DFT results

* beta-Si3N4, Si self-interstitial (Si_i), charge -3, spin 1/2, about C3h symmetry, nucleus: N with 3 Si at 1.73 to 1.82 Å, 2.73 Å from the atom with the most spin, mean of 3 alike: r²SCAN on HSE06 geometries (remark: in a test radical the isotropic part was over 25% off the all-electron value) isotropic part of the nitrogen-14 hyperfine tensor -0.28 MHz, ¹⁴N anisotropic hyperfine constant b (A∥ = a + 2b) 0.25 MHz
* wurtzite GaN, Ti interstitial (Ti_i), charge +1, spin 3/2, about C3v symmetry, nucleus: N with 4 Ga at 1.92 to 2.05 Å and 1 Ti at 2.18 Å, 2.18 Å from the atom with the most spin, mean of 3 alike: DD-PBE0 on HSE06 geometries (remark: the ground state is unsure) isotropic part of the nitrogen-14 hyperfine tensor 2.52 MHz, ¹⁴N anisotropic hyperfine constant b (A∥ = a + 2b) -0.91 MHz, quadrupolar coupling constant CQ for nitrogen-14 0.22 MHz, atomic spin population (Voronoi partitioning) 0.131 electrons